First-principles data

Q: What does r²SCAN give for Pb₂AlTaO₆ (Fm3̄m) (remark: without LO-TO splitting)?
A: The ω_max(Γ) is 836 1/cm.

Q: What does GGA-PBEsol give for BaCrF₆ (R3̄m) (at a pressure of 4 GPa) (remark: without LO-TO splitting)?
A: The ω_max(Γ) is 627 1/cm.

Q: What does GGA-PBEsol give for Ti₃Zn₂Cd (Cmmm) (remark: without LO-TO splitting)?
A: The ω_max(Γ) is 257 1/cm.

Q: What does HSE give for ordered In₀.₂₅Ga₀.₇₅P₀.₇₅Sb₀.₂₅ (Pm) (sheared by +6.75% between the [010] and [100] axes) (remark: without LO-TO splitting)?
A: The ω_max(Γ) is 350 1/cm.

Q: What does GGA-PBEsol give for ordered Si₀.₅Ge₀.₅O₂ (Cc) ((001) plane strained biaxially by -0.8%) (remark: without LO-TO splitting)?
A: The ω_max(Γ) is 1083 1/cm.

Q: What does r²SCAN give for LiAgGa₂S₄ (I4̄2m) (under biaxial strain of +2.4% in the (001) plane, other dimensions fixed) (remark: without LO-TO splitting)?
A: The ω_max(Γ) is 353 1/cm.

Q: What does GGA-PBEsol give for ZnAl₆SiN₈ (P4̄2m) (remark: without LO-TO splitting)?
A: The ω_max(Γ) is 842 1/cm.

Task: estimate the GGA-PBEsol result for Au2Cu3 (I4/mmm) (at 3 GPa) (remark: without LO-TO splitting).
Answer: ω_max(Γ) 221 1/cm